DFT results

We ran PBEsol on Ti2BaO5 [C2/m] (at a pressure of 4 GPa) and found that its hole mass (harmonic mean over directions) is 2.699 m_e. When Ac2SeTeH2 [P-3m1] is calculated with PBEsol, the hole mass (harmonic mean over directions) is 0.723 m_e, the shear modulus (Hill average) is 43.28 GPa, the Young's modulus (Hill average) is 106.5 GPa, the elastic constant C11 is 124.6 GPa and the elastic constant C12 is 37.26 GPa.